Q: What does PBEsol ΔSCF on r2SCAN+rVV10 geometries give for a C atom (in C2H5; bonded to 3 H and C) of the adsorbed product of the step ZnEt2 → ZnEt* + Et* on W(110) slab with a p(2×1) array of O adatoms in threefold-coordinated hollows (½ monolayer) (at a coverage of 0.88/nm²) (remark: not checked against measurements; the product may have lower forms)?
A: The C 1s core-level shift vs. C bonded to 3 H and C in gaseous DEZ (adsorbate-free surface work function added) is -1.11 eV.

Task: estimate the PBEsol ΔSCF on r2SCAN+rVV10 geometries result for a C atom (bonded to 3 H and C; one of 3 alike) of intact adsorbed tBuCOOH on hydroxylated monoclinic HfO2(-111), with 2.3 terminal OH and 2.3 bridging OH per nm² (coverage 0.76 per nm²) (remark: not checked against measurements; at best metastable, as a reacted form is lower).
Answer: core-level C 1s binding-energy shift (relative to C bonded to 3 H and C in gaseous tBuCOOH, a mean over 3 such atoms) -0.74 eV

Task: estimate the HSE06 ΔSCF on r2SCAN+rVV10 geometries result for a C atom (in C5HF6O2; bonded to O and 2 C; one of 2 alike) of reacted hexafluoroacetylacetone (enol) (split into C5HF6O2 (on Zr) and H (on O)) on clean monoclinic ZrO2(-111) slab (at a coverage of 0.75/nm²) (remark: not checked against measurements; other products may be lower; less sure, as electrons probably drifted into a level that the hole pulls down).
Answer: core-level C 1s binding-energy shift (relative to C bonded to O and 2 C in gaseous Hhfac, a mean over 2 such atoms) -1.34 eV

Task: estimate the PBEsol ΔSCF on r2SCAN+rVV10 geometries result for a C atom (in C6H18N3Zr; bonded to 3 H and N; one of 2 alike) of the adsorbed product of the step O-Zr(NEtMe)3* + NH3 → O-Zr(NH2)(NEtMe)2* + HNEtMe (earlier: Zr(NEtMe)4 binds at O-H and loses NEtMe as HNEtMe) on (101) face of alpha-cristobalite SiO2 carrying 4.9 hydroxyls per square nanometre as single silanols (at a coverage of 0.61/nm²) (remark: not checked against measurements; the product may have lower forms).
Answer: C 1s core-level binding-energy shift relative to C bonded to 3 H and N in gaseous Zr(NEtMe)4, averaged over 4 such atoms 0.03 eV

Q: What does r2SCAN ΔSCF on r2SCAN+rVV10 geometries give for a C atom (in C4H13AlNO; bonded to 3 H and N; one of 2 alike) of the adsorbed product of the step O-AlH2(NEtMe2)* + H2O → O-AlH(OH)(NEtMe2)* + H2 (earlier: AlH3(NEtMe2) binds at O-H and loses H as H2) on hydroxyl-terminated α-Al2O3(0001) at a bridging OH coverage of 15.3 nm⁻² (at a coverage of 0.73/nm²) (remark: not checked against measurements; the product may have lower forms)?
A: The core-level C 1s binding-energy shift (relative to C bonded to 3 H and N in gaseous AlH3(NEtMe2)) is -2.19 eV, the initial-state part of the C 1s shift (relative to C bonded to 3 H and N in gaseous AlH3(NEtMe2)) is -1.30 eV and the final-state (screening) part of the C 1s shift (relative to C bonded to 3 H and N in gaseous AlH3(NEtMe2)) is -0.89 eV.

Task: estimate the HSE06 ΔSCF on r2SCAN+rVV10 geometries result for a C atom (in C6H19AlN3; bonded to 3 H and N; C-N 1.48 Å; one of 2 alike) of reacted Al(NMe2)3 (turned into C6H19AlN3 (with H from the slab, on O)) on Si(100)-(2×1):H,OH with one of each on every dimer and all OH along the same edge of the row (at a coverage of 0.85/nm²) (remark: not checked against measurements; the surface is metastable, as it has a lower form; other products may be lower).
Answer: C 1s core-level shift (CLS) with respect to carbon bonded to 3 H and one N in the free tris(dimethylamido)aluminium molecule 0.14 eV

Q: What does HSE06 ΔSCF on r2SCAN+rVV10 geometries give for a C atom (bonded to 3 H and C) of intact adsorbed EtOH on amorphous Si3N4 with 4.3 F and 4.3 NH per nm² (coverage 0.86 per nm²) (remark: not checked against measurements; one small patch, and a learned potential made the glass; the surface is metastable, as it has a lower form)?
A: The C 1s core-level shift relative to C bonded to 3 H and C in gas-phase EtOH is 0.05 eV.

Task: estimate the r2SCAN ΔSCF on r2SCAN+rVV10 geometries result for a C atom (in C5HF6O2; bonded to 3 F and C; C-F 1.33 to 1.37 Å, C-C 1.54 Å) of reacted hexafluoroacetylacetone (enol) (split into C5HF6O2 (on In) and H (on O)) on hydroxylated bixbyite In2O3(111), with 3.4 bridging OH per nm² (coverage 0.56 per nm²) (remark: not checked against measurements; other products may be lower; less sure, as electrons probably drifted into a level that the hole pulls down).
Answer: C 1s XPS chemical shift vs. gas-phase Hhfac (reference C bound to 3 F and C, heavy-neighbor distances 1.32, 1.34, 1.35 and 1.54 Å) -1.73 eV and final-state (screening) part of the C 1s shift (relative to C bonded to 3 F and C in gaseous Hhfac, 1.32, 1.34, 1.35 and 1.54 Å from its heavy neighbours) -1.27 eV

Q: What does r2SCAN ΔSCF on r2SCAN+rVV10 geometries give for a C atom (in C8H25HfN4; bonded to 3 H and N; C-N 1.45 Å; one of 4 alike) of reacted Hf(NMe2)4 (turned into C8H26HfN4O (with H2O from the slab, on Ge and O)) on Ge(100)-(2×1):H,OH with one of each on every dimer and all OH along the same edge of the row (at a coverage of 0.78/nm²) (remark: not checked against measurements; other products may be lower)?
A: The core-level C 1s binding-energy shift relative to C bonded to 3 H and N in gaseous Hf(NMe2)4, a mean over 8 such atoms is -1.15 eV, the initial-state part of the C 1s shift relative to C bonded to 3 H and N in gaseous Hf(NMe2)4, a mean over 8 such atoms is 0.02 eV and the final-state part of the C 1s binding-energy shift vs. the mean of 8 C atoms bonded to 3 H and N in gas-phase Hf(NMe2)4 is -1.17 eV.

Task: estimate the PBEsol ΔSCF on r2SCAN+rVV10 geometries result for a C atom (in C2H6In; bonded to 3 H and In; one of 2 alike) of the adsorbed product of the step O-H* + InMe3 → O-InMe2* + CH4 on hydroxylated wurtzite ZnO(10-10) (OH_t 3.0 nm⁻², OH_br 3.0 nm⁻², H2O 3.0 nm⁻²) (at a coverage of 0.75/nm²) (remark: not checked against measurements; the product may have lower forms).
Answer: ΔBE(C 1s) vs. C bonded to 3 H and In in InMe3(g) -0.80 eV

Q: What does r2SCAN ΔSCF on r2SCAN+rVV10 geometries give for a C atom (in C3H10NSi; bonded to 3 H and Si; one of 3 alike) of reacted SiMe3(NHSiMe3) (split into C3H9Si (on Si) and C3H10NSi (on Si)) on pristine (010) facet of Pnma NiSi (smallest lattice constant b) (at a coverage of 0.44/nm²) (remark: not checked against measurements; the thin slab distorts; the surface is metastable, as it has a lower form; other products may be lower; a charge-transfer final state, so the main line may lie higher)?
A: The core-level C 1s binding-energy shift (relative to C bonded to 3 H and Si in gaseous SiMe3(NHSiMe3), after adding the adsorbate-free surface's work function) is -0.56 eV and the final-state (screening) part of the C 1s shift (relative to C bonded to 3 H and Si in gaseous SiMe3(NHSiMe3), after adding the adsorbate-free surface's work function) is -1.29 eV.

Task: estimate the PBEsol ΔSCF on r2SCAN+rVV10 geometries result for a C atom (in C2H5S; bonded to 3 H and C) of reacted EtSH (split into C2H5S (on Si) and H (on C)) on bare 4H-SiC(11-20) (at a coverage of 0.93/nm²) (remark: not checked against measurements; other products may be lower).
Answer: shift in carbon 1s binding energy from that of C bonded to 3 H and C in ethyl mercaptan vapor -1.07 eV

Q: What does RPBE ΔSCF on r2SCAN+rVV10 geometries give for a C atom (bonded to 3 H and Si; one of 2 alike) of intact adsorbed SiMe2(NMe2)2 on bare (110)-oriented tantalum surface (at a coverage of 0.81/nm²) (remark: not checked against measurements; at best metastable, as a reacted form is lower)?
A: The C 1s CLS (reference: C bonded to 3 H and Si in gaseous BDMADMS, adsorbate-free surface WF added) is -0.22 eV.

Q: What does RPBE ΔSCF on r2SCAN+rVV10 geometries give for a C atom (bonded to H and 2 C, and to O of the surface) of intact adsorbed CpH on Ru(0001) surface with a 1/4 ML p(2×2) oxygen adlayer in hcp hollow sites (at a coverage of 0.99/nm²) (remark: not checked against measurements; a bond of the surface opens)?
A: The core-level C 1s binding-energy shift (relative to C bonded to H and 2 C in gaseous CpH, 1.35 and 1.49 Å from its heavy neighbours, after adding the adsorbate-free surface's work function) is 0.71 eV.

Q: What does RPBE ΔSCF on r2SCAN+rVV10 geometries give for a C atom (in C6H18N3Ti; bonded to 2 H, N and C; one of 2 alike) of the adsorbed product of the step N-Ti(NEtMe)3* + NH3 → N-Ti(NH2)(NEtMe)2* + HNEtMe (earlier: Ti(NEtMe)4 binds at N-H and loses NEtMe as HNEtMe) on TiN(111), with a full layer of NH in the places of the next N (coverage 1.08 per nm²) (remark: not checked against measurements; an idealized termination; the product may have lower forms; the hole is probably overscreened in this small cell)?
A: The core-level C 1s binding-energy shift (relative to C bonded to 2 H, N and C in gaseous Ti(NEtMe)4, after adding the adsorbate-free surface's work function) is -2.17 eV.

Task: estimate the CCSD(T) with a fixed core hole on r2SCAN+rVV10 geometries result for a C atom (bonded to H, O and 2 C) of gaseous isopropanol (iPrOH) (isolated molecule).
Answer: shift in C 1s core ionisation energy relative to carbon attached to 4 H in CH4 gas 1.35 eV

Task: estimate the HSE06 ΔSCF on r2SCAN+rVV10 geometries result for a C atom (in C2H5Zn; bonded to 2 H, C and Zn) of the adsorbed product of the step O-H* + ZnEt2 → O-ZnEt* + C2H6 on GaAs(110), with one OH on each top Ga and one H on each top As (coverage 0.74 per nm²) (remark: not checked against measurements; the surface is metastable, as it has a lower form; the product may have lower forms).
Answer: C 1s CLS relative to C bonded to 2 H, C and Zn in gas-phase DEZ -1.21 eV

Q: What does PBEsol ΔSCF on r2SCAN+rVV10 geometries give for a C atom (bonded to H, 2 C and Hf; one of 5 alike) of intact adsorbed HfCp(NMe2)3 on clean Cu2O(111) (at a coverage of 0.81/nm²) (remark: not checked against measurements; another termination may be more stable; the surface is metastable, as it has a lower form; partly dissociated, with a bond stretched by over 18%; less sure, as electrons probably drifted into a level that the hole pulls down)?
A: The C 1s core-level shift (CLS) referenced to the C atom with H, 2 C and Hf neighbors in an isolated HfCp(NMe2)3 molecule is 0.26 eV.

Task: estimate the PBEsol ΔSCF on r2SCAN+rVV10 geometries result for a C atom (in CH3; bonded to 3 H, and to 3 Ta of the surface) of reacted SiMe3Cl (split into C2H6Si (on Ta), CH3 (on Ta) and Cl (on Ta)) on bare θ-TaN(0001), ending in Ta (at a coverage of 1.12/nm²) (remark: not checked against measurements; the surface is metastable, as it has a lower form; other products may be lower).
Answer: vacuum-referenced C 1s binding-energy shift (work function of the adsorbate-free surface added) vs. C bonded to 3 H and Si in gas-phase trimethylsilyl chloride -0.58 eV

Task: estimate the PBEsol ΔSCF on r2SCAN+rVV10 geometries result for a C atom (bonded to 3 H and O) of intact adsorbed MeOH on bare GaN(10-10) (coverage 1.01 per nm²) (remark: not checked against measurements; at best metastable, as a reacted form is lower).
Answer: C 1s XPS chemical shift from C bound to 3 H and one O in gaseous methanol -0.48 eV

Task: estimate the HSE06 ΔSCF result for a C atom (bonded to 1 H at 1.11 Å and 3 Si at 1.93 to 1.94 Å; bonded to the added H; 3.9 Å into the 4H-SiC from the interface at the Si face (0001) of 4H-SiC) at interstitial H (charge +1; 4.6 Å into the 4H-SiC from the interface at the Si face (0001) of 4H-SiC) in a stack of Al2O3/4H-SiC(0001) (remark: atoms' shifts narrowly missed their lab check; one small model of the interface).
Answer: C 1s BE shift (reference: mean peak position inside defect-free 4H-SiC) 1.53 eV

Q: What does r2SCAN ΔSCF on r2SCAN+rVV10 geometries give for a C atom (bonded to 3 H and Al) of intact adsorbed AlMe2Cl on F-covered AlN(0001) (3 F per 4 topmost Al) (at a coverage of 1.00/nm²) (remark: not checked against measurements; the slab has an unscreened polarization field; at best metastable, as a reacted form is lower; a bond of the surface opens)?
A: The ΔE_B(C 1s) relative to gaseous Me2AlCl (reference C bound to 3 H and Al) is -0.36 eV, the initial-state C 1s CLS vs. C bonded to 3 H and Al in gas-phase AlMe2Cl is 0.46 eV and the ΔBE_final(C 1s) vs. gas-phase AlMe2Cl, C with 3 H and Al neighbours is -0.82 eV.

Task: estimate the r2SCAN ΔSCF on r2SCAN+rVV10 geometries result for a C atom (in CH3Ga; bonded to 3 H and Ga) of the adsorbed product of the step O-H* + O-GaMe2* → (O)2GaMe* + CH4 (earlier: GaMe3 binds at O-H and loses Me as CH4) on amorphous InGaZnO4 surface with OH at an areal density of 6.9 nm⁻² (at a coverage of 0.86/nm²) (remark: not checked against measurements; one small patch, and a learned potential made the glass; the surface is metastable, as it has a lower form; the product may have lower forms).
Answer: C 1s BE shift relative to C coordinated to 3 H and one Ga in trimethylgallium (TMG) vapor -0.91 eV, initial-state component of the C 1s core-level binding energy shift, referenced to C bonded to 3 H and Ga in isolated gas-phase GaMe3 0.15 eV and screening contribution to the C 1s CLS relative to gas-phase trimethylgallium (C bonded to 3 H and Ga) -1.06 eV

Q: What does HSE06 ΔSCF on r2SCAN+rVV10 geometries give for a C atom (bonded to 2 H, C and Zn; one of 2 alike) of intact adsorbed ZnEt2 on hydroxylated MgO(111), with 13.1 bridging OH per nm² (coverage 1.09 per nm²) (remark: not checked against measurements)?
A: The C 1s CLS relative to C bonded to 2 H, C and Zn in gas-phase DEZ is -2.72 eV.

Q: What does r2SCAN ΔSCF on r2SCAN+rVV10 geometries give for a C atom (in C4H11NSi; bonded to 2 H and C, and to 3 Mo of the surface) of reacted SiH3(NEt2) (split into C4H11NSi (on Mo) and 2 × H (on Mo)) on bare (110)-oriented molybdenum surface (at a coverage of 0.89/nm²) (remark: not checked against measurements; other products may be lower)?
A: The core-level C 1s binding-energy shift (relative to C bonded to 3 H and C in gaseous SiH3(NEt2), after adding the adsorbate-free surface's work function) is -1.36 eV, the initial-state part of the C 1s shift (relative to C bonded to 3 H and C in gaseous SiH3(NEt2), after adding the adsorbate-free surface's work function) is 2.21 eV and the final-state (screening) part of the C 1s shift (relative to C bonded to 3 H and C in gaseous SiH3(NEt2), after adding the adsorbate-free surface's work function) is -3.57 eV.

Task: estimate the PBEsol ΔSCF on r2SCAN+rVV10 geometries result for a C atom (in C6H18N3Sn; bonded to 3 H and N; one of 6 alike) of reacted Sn(NMe2)4 (split into C6H18N3Sn (on Al) and C2H6N (on Al)) on bare (111)-oriented aluminum surface (at a coverage of 0.91/nm²) (remark: not checked against measurements; other products may be lower).
Answer: Fermi-referenced carbon 1s binding energy plus the adsorbate-free surface's work function, minus the 1s binding energy of carbon bonded to 3 H and N in gaseous Sn(NMe2)4 -1.44 eV

Q: What does RPBE ΔSCF on r2SCAN+rVV10 geometries give for a C atom (in CH3; bonded to 3 H, and to 3 Co of the surface; one of 3 alike) of the adsorbed product of the step AlMe* → Al* + Me* (earlier: AlMe3 monomer dissociates at its bond to Me, then the fragment gives Me to the face) on bare Co(0001) (coverage 1.19 per nm²) (remark: not checked against measurements; the product may have lower forms)?
A: The ΔBE(C 1s) vs. C bonded to 3 H and Al in AlMe3(g) (adsorbate-free surface work function added) is -0.69 eV.